Calculated properties

La₂Ir₃Ga (0001) surface (R3̄m, rhombohedral); r2SCAN; specific surface energy 1.34 J/m²
SrB2C2 (P4/mbm), (001) surface, another cut; r2SCAN; specific surface energy 1.69 J/m²
CsPt₅GaP₂ (0 0 1) surface (P4/mmm, tetragonal); r2SCAN+rVV10; specific surface energy 0.50 J/m²
CuSb2Se4 (P3m1), (0001) surface; PBE; specific surface energy 0.01 J/m²
BaMg₂(SO₄)₃ (112̄6) surface (R3̄c, rhombohedral); r2SCAN; specific surface energy 0.59 J/m²
YIr₃B₂ (101̄0) surface (P6/mmm, hexagonal); r2SCAN; specific surface energy 2.32 J/m²
ottemannite Sn₂S₃ (1 0 1) surface; r2SCAN+rVV10; specific surface energy 0.29 J/m²
CaPtAl₄Si₂ (101̄4) surface (R3̄m, rhombohedral); r2SCAN; specific surface energy 0.99 J/m²
ScAu (Pm-3m), (111) surface; r2SCAN; specific surface energy 1.33 J/m²
CaNi2Si2 (I4/mmm), (100) surface, no spin; r2SCAN; specific surface energy 1.37 J/m²
RuO2 (P42/mnm), (100) surface; PBE; specific surface energy 1.35 J/m²
KPd3Si (Pm-3m), (100) surface; r2SCAN+rVV10; specific surface energy 0.50 J/m²